{"formula": "Ca3Ag3AsP2", "sg": "P-62m", "case": "P-62m order with 44% unlike pairs", "xc": "PBEsol", "volume [Å³/atom]": 19.6}
{"formula": "MoNbS2Se2", "sg": "P-6m2, hexagonal", "xc": "r2SCAN+D3(BJ)", "volume [Å³/atom]": 19.9}
{"formula": "In2LaSn", "sg": "P4/mmm, tetragonal", "xc": "MACE-MPA-0 (machine-learned potential)", "volume [Å³/atom]": 27.5}
{"formula": "Co2KO4Rb", "sg": "P-1, triclinic", "xc": "PBE+U", "volume [Å³/atom]": 18.0}
{"formula": "In2NAs", "sg": "R3m", "xc": "PET-MAD-S 1.6 (machine-learned potential)", "volume [Å³/atom]": 21.4}
{"formula": "O6Pb2TiZr", "sg": "Amm2, orthorhombic", "xc": "SevenNet-l3i5 (machine-learned potential)", "volume [Å³/atom]": 14.5}
{"formula": "L12 InNi3", "xc": "PBEsol", "volume [Å³/atom]": 12.5}
{"formula": "Mo4S7Se", "sg": "Pm, monoclinic", "case": "+2.25% uniaxial strain parallel to [010]", "xc": "PBE+D3(BJ)", "volume [Å³/atom]": 17.8}
{"formula": "W6Mn11B5", "sg": "C2/m", "xc": "PBE", "volume [Å³/atom]": 11.2}
{"formula": "Cd3HgTe4", "sg": "P-43m", "xc": "PBEsol", "volume [Å³/atom]": 34.4}
{"formula": "Co2NiSi6", "sg": "I4/mmm, tetragonal", "case": "-1% uniaxial strain parallel to [110]", "xc": "GFN1-xTB (tight binding)", "volume [Å³/atom]": 14.0}
{"formula": "Co2FePt", "sg": "P2/m, monoclinic", "xc": "EAM (force field)", "volume [Å³/atom]": 11.9}